Formula & Symmetry & Case & Method & Result \\
\hline
tetragonal CsNaCdS$_{2}$ & #119 & - & HSE06 & calculated lowest direct band-gap energy E$_{dir}$ 2.717 eV; hole conductivity effective mass (directional harmonic mean) 1.010 m_0; polycrystalline shear modulus in the Voigt-Reuss-Hill approximation 10.66 GPa; Hill-averaged Young's modulus 27.52 GPa; C$_{11}$ 53.15 GPa; C$_{12}$ 10.78 GPa \\
Rb2SeSO5 & P1 & - & r2SCAN & calculated lowest direct band-gap energy E$_{dir}$ 4.227 eV \\
Li2RaSiSe4 & I-42m & - & HISS & calculated lowest direct band-gap energy E$_{dir}$ 3.316 eV; hole conductivity effective mass (directional harmonic mean) 0.759 m_0; polycrystalline shear modulus in the Voigt-Reuss-Hill approximation 19.00 GPa; Hill-averaged Young's modulus 48.86 GPa; C$_{11}$ 64.41 GPa; C$_{12}$ 32.43 GPa \\
rhombohedral PbMgC$_{2}$O$_{6}$ & #148 & - & rVV10+U+SOC & calculated lowest direct band-gap energy E$_{dir}$ 3.847 eV \\
tetragonal Mg$_{2}$AuGaS$_{4}$ & #121 & - & HSE06 & calculated lowest direct band-gap energy E$_{dir}$ 2.649 eV; hole conductivity effective mass (directional harmonic mean) 1.906 m_0 \\
tetragonal SiS$_{2}$ & #137 & - & rev-vdW-DF2 & calculated lowest direct band-gap energy E$_{dir}$ 1.910 eV \\
monoclinic RbTlPdF$_{3}$Br & #6 & -1% biaxial strain in the (001) plane & evGW0@r²SCAN & calculated lowest direct band-gap energy E$_{dir}$ 4.598 eV \\
Sc2InAlN4 & P2/m & - & HSE06 & calculated lowest direct band-gap energy E$_{dir}$ 2.687 eV \\